First-principles data

## Fe4HfP12 (No. 204)
r2SCAN results
cell volume per atom: 13.5 Å^3/atom

## Ra2U3O11 (Cm)
r2SCAN+U results
calculated E_g^dir: 2.50 eV

## ScZn2KO4 (No. 166)
HSE06 results
calculated E_g^dir: 3.97 eV

## Ba2VWO6 (Fm-3m)
r2SCAN+U results
largest atom-resolved magnetic moment: 2.04 μ_B
volume magnetization μ_0M: 0.00 T
energy of the lowest non-ferromagnetic order relative to the ferromagnetic state: -63 meV per magnetic atom

## Mg6HgZn3 (P63mc)
r2SCAN results
D_calc: 4.57 g/cm^3
decomposition energy ΔE_d (compound minus competing phases): 54 meV/atom
cohesive energy per atom: 1.61 eV/atom
density of states at the Fermi level: 0.31 per eV per atom

## CuTa3 (110) (No. 223)
r2SCAN results
surface formation energy: 2.60 J/m^2

## Ga3CoZn2O8 (No. 166)
r2SCAN results
shear modulus of elasticity: 89 GPa
modulus of elasticity: 233 GPa

## Cu6Be6Zn (I4/mmm)
r2SCAN results
magnetic moment: 0.00 μB/atom

## Ba7Cl2F12 (P-6)
r2SCAN, quasi-harmonic to first order results
mean linear thermal expansion coefficient at room temperature from r2SCAN: 22.3 ppm/°C
Grüneisen γ (300 K, r²SCAN): 1.89
α_V B_T (300 K, r²SCAN): 3.75 MPa/K

## Fe4NiRh (P3m1)
r2SCAN results
D_calc: 8.67 g/cm^3
decomposition energy ΔE_d (compound minus competing phases): 51 meV/atom
cohesive energy per atom: 4.89 eV/atom
density of states at the Fermi level: 0.92 per eV per atom

## AlInSe3 (No. 36)
an optimally tuned hybrid with spin-orbit coupling results
calculated energy gap: 2.15 eV

## Ag2GaVO2(AsO4)2 (Pna21), temperature: 300
r2SCAN+rVV10 results
four-phonon contribution to the total scattering rate of heat-carrying phonons at room temperature (BTE, r2SCAN): 12.3 %
Λ_50 at room temperature (phonon BTE, r2SCAN): 0.9 nm